r2SCAN meta-GGA predicts that tetragonal AuCu5Al2 in I4/mmm has a formation energy of -0.18 eV/atom.